Simulation summary

Within rev-vdW-DF2, ordered W0.25Mo0.75S0.25Te1.75 [P3m1, #156] is found to have an a of 3.488 Å and a unit cell dimension c of 27.69 Å.
The Bi_{Te} defect (site 3 of 3) in ordered RbTe0.5S0.5 [P3, #143] (sublattice concentration 1/9) was studied in DFT-PBE, where its a equals 9.662 Å, its unit cell dimension c equals 6.404 Å, its average distance from the dopant site to its nearest neighbor equals 2.568 Å and its lattice volume change on a per-atom basis equals 0.665 %.